When Ag₃KRb₂Sb₂ in R3̄m (biaxially strained by -1% in the (101̄0) plane) is calculated with GW (G₀W₀@r2SCAN), the calculated bandgap is 1.90 eV.
When Ag9NTe3 in Pm-3m is calculated with BEEF-vdW, the V/N is 22.3 Å³ per atom.
When CCr₂N₃Ti₂ in Cmm2 (under uniaxial strain of +0.5% in the [001] direction) is calculated with hybrid DFT (HSE06), the largest local spin magnetic moment μ_spin is 2.690 μ_B.
We ran hybrid DFT (HSE06) on ferroelectric orthorhombic zirconia (biaxially strained by +3% in the (010) plane) and found that its calculated bandgap is 5.55 eV. In experiments on unstrained ZrO2 (phase not stated), the band gap is 5.8 eV.
We ran AM05 on AlFe₆Ga in P4/mmm and found that its magnetic moment is 1.71 Bohr magnetons per atom.
When Fe₃Si₂ in R3̄m ((0001) plane strained biaxially by -2.25%, remaining dimensions unchanged) is calculated with DFT (r2SCAN), the density of states within about 0.2 eV of the Fermi energy is 0.544 states/eV per atom, the spin polarization P close to the Fermi level is -11.64 % and the largest local spin magnetic moment μ_spin is 2.120 μ_B.
We ran GLLB-SC on Br₃Se in Cm (fixed TeBr₃ cell) and found that its calculated direct gap E_g,dir is 2.780 eV.
We ran SevenNet-l3i5+D3(BJ) (machine-learned potential) on BaGeLi₂SSe₃ in P1 and found that its heat of formation is -1.23 eV/atom.
When F₅FrMnTl in Pmmm is calculated with DFT (PBEsol) (remark: doubtful), the m_h* (harmonic average over directions) is 2.121 m0.
When NiV₂ in I4/mcm is calculated with PET-OMat-S (machine-learned potential) (remark: without LO-TO splitting), the maximum zone-center phonon frequency (no LO-TO splitting) is 394 cm^-1.
We ran DFT (r2SCAN) on CdHf₄Pt₄Zn₃ in P1̄ (biaxially strained by +2.4% in the (010) plane) and found that its length of lattice vector a is 5.084 Å, its length of lattice vector b is 6.819 Å, its unit-cell edge length c is 7.082 Å, its crystallographic density D_x is 13.95 g/cm^3, its avg. NN distance r_NN is 2.678 Å and its shortest Zn nearest-neighbour distance is 2.603 Å.
We ran DFT (PBEsol) on NiSi₅TaTi in P4/mmm (remark: without LO-TO splitting) and found that its maximum zone-center phonon frequency (no LO-TO splitting) is 361 cm^-1.
When C₂₂H₂₄S₂ in P1̄ (pressure: 2 GPa) is calculated with mBEEF (remark: doubtful: the result may owe much to the strain of another method's geometry), the m_h* (harmonic average over directions) is 2.473 m0.
When SrZrO₃ (strontium zirconate) in Cmcm is calculated with hybrid DFT (HSE06), the calculated bandgap is 5.08 eV.
When MnSn₂ (manganese distannide) in I4/mcm is calculated with DFT (PBEsol), the density of states within about 0.2 eV of the Fermi energy is 0.530 states/eV per atom, the spin polarization P close to the Fermi level is -32.06 % and the largest local spin magnetic moment μ_spin is 2.253 μ_B. In experiments on it, the ordered moment is 2.3 μB (tetragonal, for Mn, neutron diffraction).
We ran DFT (PBEsol) on Ca2SnO4 in Pbam (+3% biaxial strain in the (001) plane) and found that its calculated bandgap is 2.77 eV. In experiments on unstrained Ca2SnO4 (Pbam), the band gap is 5.05 eV.
When Mg₄O₅Sn in I4/mmm is calculated with MACE-MPA-0 (machine-learned potential) (remark: without LO-TO splitting), the maximum zone-center phonon frequency (no LO-TO splitting) is 553 cm^-1.
When Ba3ZnAs2O in P4/mmm is calculated with DFT (PBEsol) (remark: doubtful: the gap is so narrow that the bands may be inverted), the m_h* (harmonic average over directions) is 0.244 m0.
When GaIr₈ in I4/mmm is calculated with DFT (PBEsol), the V/N is 14.1 Å³ per atom.
We ran DFT (r2SCAN) on LaMg2Si2 in P-3m1 and found that its heat of formation is -0.38 eV/atom.
We ran DFT (PBEsol) on Ca₄ClPSe₂ in I4/mmm and found that its V/N is 24.8 Å³ per atom.
When LaAu2Sn in R-3m (on the lattice of UAu2Sn) is calculated with DFT (r2SCAN), the density of states within about 0.4 eV of the Fermi energy is 0.348 states/eV per atom.
We ran hybrid DFT (HSE06) on YZrNO2 in I212121 (at 12 GPa) and found that its V/N is 12.5 Å³ per atom.
We ran GFN1-xTB (tight binding) on SnGe in C2/m (+1.6% biaxial strain in the (001) plane) and found that its V/N is 28.6 Å³ per atom.